DFT results

NaHS in I4/m, No. 87, (001) plane strained biaxially by +2.4%, remaining dimensions unchanged / r²SCAN / calculated E$_{g}$^dir: 3.456 eV